DFT results

| formula | system | method | remark | result |
|---|---|---|---|---|
| hydroxylated m-ZrO2(-111) with 4.5 × 10¹⁴ bridging OH/cm² | reaction O-H* + HfCl4 → O-HfCl3* + HCl at a full inhibitor layer of trimethoxy(propyl)silane (bound by Si(nPr)(OMe)3 + H* → SiC5H13O2* + CH4O; 2.3 per nm²), less one molecule per cell,, 1.33 nm² supercell | optB88-vdW//r²SCAN+rVV10 | not checked against measurements | energy change of reaction from isolated reactants to adsorbed products -2.32 eV; ΔE_rxn (separated reactants → separated products) -1.84 eV |
| amorphous SiO2 with 4.1 OH/nm² | tricarbonyl(trimethylenemethane)ruthenium adsorbed on a full inhibitor layer of (tert-butyl)(dimethylamino)dimethylsilane (bound by SiMe2(tBu)(NMe2) + H* → SiC6H15* + C2H7N; 2.1 per nm²), 10 Pa gas pressure, 1.45 nm² cell | transition-state theory on optB88-vdW//r²SCAN+rVV10 | not checked against measurements; one patch of a glass that a learned potential made; the slab has a lower form; with estimated vibrations | log10(θ) at adsorption-desorption equilibrium for the intact molecule, 250 °C, reactions ignored -5.7 |